We ran r²SCAN on C14 TiMn2 (10-10) and found that its vacuum work function is 4.1 eV.
We ran r²SCAN on ordered ZnTe0.25Se0.75 (110) in I-42m and found that its surface energy is 0.4 J/m^2.
When Mg2InSbO6 in R3 is calculated with r²SCAN, the bulk modulus B0 is 167 GPa.
When Nb2CoB2 in P4/mbm is calculated with PBEsol+DMFT at 600 K with a fixed double counting, paramagnetic, the gap in the paramagnetic DMFT spectral function is 0.0 eV, the m*/m_band (DMFT) is 2.74, the DMFT-calculated electronic heat capacity coefficient per f.u. is 59.7 mJ/(mol K²), the largest single-axis instantaneous local moment from dynamical mean-field theory is 1.70 μ_B and the max. long-lived local moment mz (DMFT, PM phase) is 1.08 μ_B.